Computed values

Crystal  Symmetry  Method  Directionally averaged hole effective mass (harmonic mean) [m₀]
GeSnO<sub>4</sub>  P6<sub>3</sub>, hexagonal  SCAN  3.211